Computed values

Q: What does r2SCANh give for Sb substituting for Ga (Sb_Ga) in chalcopyrite GaCuTe2 (1/10 substitution) (remark: doubtful: the step to a band edge, which was taken from another method's bands, may not hold here)?
A: The computed widest DOS gap near the Fermi level E_F is 1.301 eV and the computed ε(lowest unoccupied) − ε(highest occupied) is 1.301 eV.
Experimentally, undoped GaCuTe2 (chalcopyrite, I-42d) has a band gap of 1.23 eV.

Q: What does HISS give for a neutral S-on-Te antisite (S_Te) (site 1 of 4) in Hg4MgSTe4 (Imm2, orthorhombic) (calculated in a cell of 50 atoms)?
A: The computed widest DOS gap near the Fermi level E_F is 0.513 eV and the computed ε(lowest unoccupied) − ε(highest occupied) is 0.513 eV.

Task: estimate the HSE result for SrPO3F (P21/c).
Answer: computed widest DOS gap near the Fermi level E_F 7.433 eV and computed ε(lowest unoccupied) − ε(highest occupied) 7.433 eV

Q: What does GW (G0W0@r2SCAN) give for a neutral Ta vacancy in TaNO (I41md) (30-atom cell)?
A: The computed widest DOS gap near the Fermi level E_F is 1.553 eV and the computed ε(lowest unoccupied) − ε(highest occupied) is 1.553 eV.
In the lab, undoped TaNO (P21/c) shows a band gap of 2.5 eV.

Task: estimate the HSE result for a neutral Ga monovacancy (V_Ga) (site 2 of 2) in Ga6InP7 (R3, rhombohedral) (calculated in a cell of 28 atoms).
Answer: computed widest DOS gap near the Fermi level E_F 1.358 eV, computed ε(lowest unoccupied) − ε(highest occupied) 0.297 eV, total spin magnetic moment of the cell 3 μB and highest spin magnetic moment among all atomic sites 0.320 μB

Q: What does r2SCAN+rVV10 give for two-layer pseudowollastonite (CaSiO3) (C2/c, monoclinic)?
A: The computed widest DOS gap near the Fermi level E_F is 5.376 eV and the computed ε(lowest unoccupied) − ε(highest occupied) is 5.376 eV.

Task: estimate the HSE result for ordered Cs1.5K0.5S (P-4m2, tetragonal).
Answer: computed widest DOS gap near the Fermi level E_F 2.799 eV and computed ε(lowest unoccupied) − ε(highest occupied) 2.799 eV

Q: What does r2SCAN+D3(BJ) give for As substituting for P (As_P) (site 4 of 4) in Ge4RuP4 (P1, triclinic) (1/16 substitution)?
A: The computed widest DOS gap near the Fermi level E_F is 1.280 eV and the computed ε(lowest unoccupied) − ε(highest occupied) is 1.280 eV.